{"formula": "diamond cubic Si", "sg": "Fd-3m, No. 227", "case": "carbon–germanium defect pair (C_{i}–Ge_{Si}), charge 0, Cs symmetry, local vibrational mode: the highest of 2", "xc": "PBEsol at r²SCAN's lattice", "harmonic vibrational frequency (64-site supercell, single k-point) [1/cm]": 969}
{"formula": "CHCHCH(a) → C2H2(a) + CH(a) on the copper (111) surface", "xc": "harmonic transition-state theory on RPBE//rev-vdW-DF2", "200 °C forward rate constant, log10(k/s⁻¹)": -4.2, "300 °C forward rate constant, log10(k/s⁻¹)": -1.2, "400 °C forward rate constant, log10(k/s⁻¹)": 0.9, "log10 kb (s⁻¹ per site, unit coverages) at 300 °C": 6.8}
{"formula": "amorphous gallium zinc oxide with an atomic Ga:Zn ratio of 2:1", "case": "O atom (bonded to 2 Ga and 1 Zn at 1.81 to 1.99 Å) (the 2nd highest in coupling of 3 such), no defects, quench #1", "xc": "r²SCAN with semicore states", "remark": "such values missed their lab check; a learned potential made the glass", "¹⁷O QCC (C_Q) [MHz]": 5.46}
{"formula": "hydrogen-containing Σ = 13 (431)[-111] symmetrical tilt boundary in body-centred cubic Mo", "case": "interstitial solute, areal density 3.95 nm⁻²", "xc": "r²SCAN + Landauer transport", "remark": "this method missed its lab check on pure metals' clean boundaries; may not be converged", "solute-induced increase in specific grain boundary resistance [fΩ m²]": -0.029, "specific resistance (resistance × area) [fΩ m²]": 0.782, "mean electron reflection probability [%]": 48.0, "Landauer–Büttiker conductance per unit area [×10¹⁵ S/m²]": 0.6145}